compound, symmetry, method, density of states at the Fermi level [per eV per atom]
LaSn, "Cmmm, orthorhombic", r2SCAN meta-GGA, 0.53